When trimethoxy(propyl)silane adsorbed on amorphous WO3 with 4.1 OH/nm² (model of the native oxide on W) (A = 1.46 nm², P = 10 Pa) is calculated with transition-state theory on rev-vdW-DF2//r2SCAN+rVV10 (remark: not checked against measurements; one patch of a glass that a learned potential made), the log10(θ) at adsorption-desorption equilibrium for the intact molecule, 250 °C, reactions ignored is -5.8.
We ran r2SCAN-D4//ωB97X-D3(BJ) on the gas-phase ion-pair dissociation e⁻ + PtO3 → PtO2⁺ + O⁻ + e⁻ (remark: not checked against measurements; the double hybrid and the other functionals disagree) and found that its 0 K thermochemical threshold energy is 13.11 eV.